Simulation summary

ZB gallium arsenide, boron interstitial, charge -1, no free-carrier scattering by r²SCAN + T-matrix and Boltzmann transport (remark: this method missed its lab check on dopants that give free carriers; the defect's scattering is probably a little low) -> k_L (300 K, defect conc. 1e17 cm⁻³) 42.4 W/mK, lattice thermal conductivity at 300 K for a defect concentration of 1 × 10¹⁸ cm⁻³ 41.1 W/mK, 300 K lattice thermal conductivity at a defect density of 1E19 cm-3 32.6 W/mK, κ_L at 300 K with 1 × 10²⁰ defects/cm³ 15.5 W/mK, lattice thermal conductivity at 300 K for a defect concentration of 1 × 10²¹ cm⁻³ 5.65 W/mK
wurtzite indium nitride, titanium substituting for indium, charge +1, no free-carrier scattering, 1e20 defects/cm³, averaged over directions by HSE06 (partly with r²SCAN force constants) + T-matrix and Boltzmann transport (remark: the same calculation in r2SCAN missed its lab check on dopants that give free carriers; from a small supercell, whose images affect the defect strongly) -> phonon thermal conductivity at 300 K with the defect's mass mismatch but unchanged force constants 85.0 W/mK
wurtzite aluminum nitride, tantalum substituting for aluminum, charge +1, 1 unpaired electron, no free-carrier scattering, 1e20 defects/cm³, averaged over directions by HSE06 (partly with r²SCAN force constants) + T-matrix and Boltzmann transport (remark: the same calculation in r2SCAN missed its lab check on dopants that give free carriers; leaves out scattering by the defect's spin or reorientation; from a small supercell, whose images affect the defect strongly; the force constants are rough) -> phonon thermal conductivity at 300 K with the defect's mass mismatch but unchanged force constants 122 W/mK
cubic aluminum antimonide, manganese substituting for aluminum, charge -1, 5 unpaired electrons, no free-carrier scattering, 1e20 defects/cm³ by PBEsol (partly with r²SCAN force constants) + T-matrix and Boltzmann transport (remark: the same calculation in r2SCAN missed its lab check on dopants that give free carriers; the defect's scattering is probably a little low; leaves out scattering by the defect's spin or reorientation) -> lattice thermal conductivity κ_L at 300 K including only the force-constant perturbation of the defect 25.6 W/mK